Simulation summary

Hf5ScN3 in C2/m, monoclinic was studied in r2SCAN meta-GGA, where its ΔE_f equals -1.35 eV/atom.
MnTaHf in I4mm, tetragonal was studied in r2SCAN meta-GGA, where its mean formation energy of a set of vacancies equals 1.64 eV.
Within HSE06 hybrid DFT, TiGeTe4 in Cmc2_1, orthorhombic is found to have a computed electronic band gap of 0.62 eV.
The (001) surface of Ba5Co4MnO14 in P21 was studied in r²SCAN+U, where its γ_surf equals 0.80 J/m2.
Zr2CrO6 in P-1, triclinic was studied in r²SCAN+U, where its net magnetic moment μ equals 0.22 Bohr magnetons per atom.
Hg8Cd7NbTe8S8 in P1 was studied in r²SCAN+rVV10 (remark: the magnetic order is undecided), where its net magnetic moment μ equals 0.00 Bohr magnetons per atom.
GaFeMnO4 in Imma, orthorhombic was studied in r²SCAN+U, where its net magnetic moment μ equals 0.00 Bohr magnetons per atom. When GaFeMnO4 (spinel, Fd-3m) is measured, the saturation moment per atom is 0.0786 μB (slowly cooled).
Within r²SCAN+U+rVV10, VTcOF5·4H2O in P21 (remark: the magnetic order is undecided) is found to have a net magnetic moment μ of 0.05 Bohr magnetons per atom.
Within r²SCAN+rVV10, a SnLaSe3(102) slab in P2_1/c, monoclinic is found to have a γ_surf of 0.39 J/m2.
Cd2BiSbO6 in R3, rhombohedral was studied in the study of doping limits (r²SCAN, against HSE06's band edges), where its n-type Fermi-level pinning position below the conduction band edge equals 1.31 eV and its p-type Fermi-level pinning energy above the valence-band maximum equals 0.93 eV.
Within r2SCAN meta-GGA, ZnRuO4 in Cmmm is found to have a shear modulus μ of 70 GPa and a Young's modulus of 185 GPa.
WMgCaSrO6 in Pc, monoclinic was studied in r2SCAN meta-GGA, where its net magnetic moment μ equals 0.00 Bohr magnetons per atom.